Calculated properties

monoclinic NaMg₂AlSeS₃ (Cm, monoclinic) (-1% (010) biaxial strain) was studied in PBEsol, where its volume equals 23.1 Å³ per atom. tetragonal V₂NbCu₃ (P4/mmm, tetragonal) was studied in rev-vdW-DF2, where its volume equals 13.2 Å³ per atom. tetragonal YIrAl₆ (P4/mmm, tetragonal) was studied in vdW-DF2, where its volume equals 20.1 Å³ per atom. orthorhombic C₃H₂₀N₄Te₁₀ (Fmm2, orthorhombic) was studied in rVV10, where its volume equals 18.8 Å³ per atom. tetragonal PtPd₂Al (P4/mmm, tetragonal) was studied in r2SCAN, where its volume equals 14.6 Å³ per atom. Within r2SCAN, Ti5NbRu6 (Immm) is found to have a volume of 14.6 Å³ per atom. Within rVV10, CFN (I4mm) (remark: doubtful: two programs disagree under rVV10) is found to have a volume of 15.8 Å³ per atom. Within MACE-MPA-0 (machine-learned potential), MnNF (Pmn21) (at 2 GPa) is found to have a volume of 11.5 Å³ per atom.